First-principles data

LaAlO3 (space group P63/mmc)
functional: MACE-MPA-0 (machine-learned potential)
E_f: -3.2 eV per atom
experiment: La2Al2O6 (R-3c): formation enthalpy -3588 kJ/mol, or -3.7185 eV/atom (298 K)

ScTaO4 (space group Cmc21)
functional: PBE
remark: doubtful
harmonic mean of the directional hole effective masses: 1.481 m_0